First-principles data

crystal  symmetry  case  functional  result
Na2TlCuO2  I4/mmm  (112) surface  HSE06, with the vacuum from r2SCAN+rVV10  IP (HSE06) 3.23 eV; HSE06 electron affinity 2.49 eV
MgZnSnO4  Imma  -  r²SCAN  cell volume per atom 11 Å^3/atom
Pt₅SnP  P4/mmm, tetragonal  -  r²SCAN  cell volume per atom 16 Å^3/atom
Na2ZnGeO4  Pc  -  r²SCAN  magnetic moment per atom 0.0 μ_B/atom